Formula, Case, Method, Remark, Effective correlation energy U [eV]
self-trapped holes (a peroxide at charge +2) in amorphous InGaZnO4, "on atoms within a few Å of an O site at the top of the valence band, originally bonded to Zn at 1.91 Å, In at 2.04 Å, In at 2.10 Å", r²SCAN, "a learned potential made the glass; not checked against measurements, and a related check on crystals missed; a single hole may be bound too weakly; one site in one model", -0.01